Computed values

Calculations on the reaction B-N + H2 → B-H + H-N of one molecule with one B-N bond in amorphous SiBCN with 8% H (modelled as Si28B24N54C8H10) (at one 1.49 Å bond picked as typical, with the attacked B bonded to 2 N and 1 C, and the leaving N to 1 B and 2 Si at angles of 104° and 129° to the bond, at the transition state) with r2SCAN+rVV10 (remark: the glass is a bond-switching model; other bonds change too) yield a net Bader charge of the boron atom under attack of 2.11 e, a Bader charge on the leaving N atom of -2.04 e, an AIM charge on the attacking hydrogen atom from the reactant molecule of -0.46 e and a q_Bader(transferred H) of 0.29 e.

With r2SCAN+rVV10, we obtain for the reaction B-O + NH3 → B-NH2 + H-O of one molecule with one B-O bond in Si28B6P4O75 glass (a borophosphosilicate with Si, B and P in the atomic proportions 14:3:2) (at one 1.37 Å bond picked for a low transition state, with the attacked B bonded to 3 O, and the leaving O to 1 B and 1 Si at an angle of 144° to the bond, at the transition state) (remark: the glass is a bond-switching model; other bonds change too; the highest of 3 saddles) a net Bader charge of the boron atom under attack of 2.38 e, a Bader charge on the leaving O atom of -1.59 e, a Bader charge of the nitrogen from the molecule of -1.46 e and a q_Bader(transferred H) of 0.52 e.